DFT results

Within DFT (r2SCAN), a neutral As-on-Sb antisite (site 1 of 4) in In8P3AsSb4 in Pm (32-atom cell) is found to have a mean outward displacement of first-shell atoms from the defect site of -0.115 Å and a maximum host-atom displacement of 0.143 Å.
Within optB88-vdW, a (100)-oriented surface of SrCo₂Ga₂ in P4/nmm (t_film = 10.4 Å) is found to have an electron work function of 3.21 eV.
PtPd₂In in P4/mmm was studied in rSCAN (remark: doubtful: it includes the strain energy of another functional's geometry), where its E_form equals -0.47 eV/atom.
Within MS1, the (100) surface of TiMoN in P4/nmm (6.1 Å film) is found to have an electron work function of 3.41 eV.